First-principles data

[r²SCAN+U] CdNiP2O7 (C2): shear modulus of elasticity = 55 GPa, modulus of elasticity = 145 GPa
[Eliashberg theory (on r²SCAN's linear response, with PBEsol's spin-orbit correction)] D03 Ta3W: Sommerfeld constant from r2SCAN with any spin-orbit coupling correction included = 15.63 mJ/(mol K²), r2SCAN superconducting critical temperature from the anisotropic Eliashberg equations with any spin–orbit coupling (SOC) correction applied = 3.1 K, EPC constant λ (r2SCAN, SOC-corrected where applicable) = 0.64, Tc (iso. Eliashberg, r2SCAN, incl. any SOC correction) = 3.0 K, r2SCAN pairing gap variation over the Fermi surface, with spin-orbit correction if any = 28 %, r2SCAN London penetration depth λL in the clean limit, including any SOC correction = 31 nm
[r²SCAN] (001)-oriented Ta2Au surface (P42/mnm): surface energy = 2.44 J/m^2
[r²SCAN+U, with HSE06's ε∞] CuB4O7 (Cmcm): εs = 7.3
[r²SCAN] (001)-oriented LaPdSi2 surface (Cmcm): electron work function = 3.74 eV
[r²SCAN] Hf4N3 (R-3m): plasma energy ħω_p (r2SCAN) = 4.25 eV, 300 K resistivity of 8-nm-wide square nanowires calculated with the r²SCAN functional = 43.6 micro-ohm cm, Ziman resistivity ρe-ph at T = 77 K (r²SCAN) = 4.16 micro-ohm cm, Drude relaxation time at 300 K (r2SCAN) = 7.9 fs, temperature coefficient of the phonon-limited resistivity at 300 K in r2SCAN = 0.419 % per K, r2SCAN electrical resistivity anisotropy ratio (max/min) = 1.45
[r²SCAN] Sm2MgSe4 (Fd-3m): frequency of the highest optical mode at q = 0 neglecting LO–TO splitting = 240 1/cm, ratio of strongest-line to total infrared intensity (I_max/I_tot) = 49 %, integrated molar absorption coefficient of the strongest IR line = 1103 km/mol per formula unit, volume-normalised total infrared band strength = 11.00 km/mol per Å³
[r²SCAN] AlSiCN (Pmn21): magnetic moment per atom = 0.00 μB/atom
[r²SCAN+D4] trigonal Bi2Ge2Te5: magnetic moment per atom = 0.00 μB/atom
[HSE06] DyO(NO3) (Aem2): formation energy per atom = -1.71 eV atom⁻¹
[ensemble Monte Carlo (on r²SCAN's valleys corrected by HSE06)] Mg3Ga2Se6 (R3): drift velocity of electrons in an electric field of 100 kV/cm = 1.26 10⁷ cm/s
[the Boltzmann equation for a metal (r²SCAN, scaled by Ziman's formula, with PBEsol's spin-orbit correction)] PtSi2 (Pnnm): Ziman resistivity ρe-ph at T = 77 K (r²SCAN plus SOC correction, if any) = 4.12 micro-ohm cm
[full matrix elements in PBEsol, on HSE06's bands] AlSb: hole mobility μh (full matrix elements) = 540 cm²/(V s)
[r²SCAN+rVV10] (010)-oriented Ag2CdSnSeS3 surface (Pc): surface energy = 0.37 J/m^2
[PET-OMat, anharmonic (SCPH), static frequency at 300 K, on a structure that the potential relaxed and DFT didn't] B2 FeCo (Pm-3m), temperature: 300: static-limit frequency of the softest q = 0 optical phonon at 300 K from SCPH with a machine-learned force field = 236 1/cm
[r²SCAN+rVV10] ScGe3Te6 (P21/m): r2SCAN BTE mean free path Λ50 at 50% thermal conductivity accumulation at 300 K = 7.8 nm, τ_4ph⁻¹/τ_tot⁻¹ for heat-carrying modes (r2SCAN-BTE, T = 300 K) = 10.0 %
[r²SCAN] LaAuO2 (P21/m): V/N = 19.0 A^3/atom
[r²SCAN+rVV10] AgHg2GaS4 (I-42m): ρ = 6.29 g/cm³, energy above the convex hull of competing phases = 24 meV atom⁻¹, cohesive energy Ec = 2.91 eV atom⁻¹
[r²SCAN+rVV10] Li2ZnGeO4 (Pc): compression modulus = 94 GPa
[r²SCAN+rVV10] YSc3O6 (P21/m): formation energy per atom = -3.89 eV atom⁻¹
[r²SCAN] (001)-oriented K2BeO2 surface (P21/c): surface energy = 0.35 J/m^2
[r²SCAN] Cd2MnSnO6 (R3): shear modulus of elasticity = 53 GPa, modulus of elasticity = 142 GPa
[r²SCAN] (101)-oriented BaBS3 surface (P1): surface energy = 0.36 J/m^2
[HSE06] HfSiTe3 (Pnma): theoretical E_gap = 0.36 eV